We ran optB88-vdW//r2SCAN+rVV10 on H2O adsorbed on a full inhibitor layer of iodoethane (bound by EtI → C2H5* + I*; 1.7 per nm²) on amorphous HfO$_{2}$ with 6.7 OH per 100 Å² of surface (simulation cell cross-section 1.19 nm²) (remark: r2SCAN+rVV10 missed its lab check on layers' densities and losses; one patch of a glass that a learned potential made) and found that its E$_{ads}$ of the molecule (negative = bound) is -0.71 eV.